BiMgPSr2 (space group Cmc2_1) by r2SCAN+rVV10 shifted to the HSE06 gap → computed onset above band gap 0.51 eV, onset of direct absorption at 10 per μm 2.44 eV, direct absorption at 589 nm 3.4 per μm, efficiency of an ideal solar cell 0.5 μm thick by direct absorption 17.6 %
CuHfInS3 (space group P2_1/m) by r2SCAN shifted to the HSE06 gap → computed onset above band gap 0.43 eV, onset of direct absorption at 10 per μm 2.78 eV, direct absorption at 589 nm 1.9 per μm, efficiency of an ideal solar cell 0.5 μm thick by direct absorption 18.4 %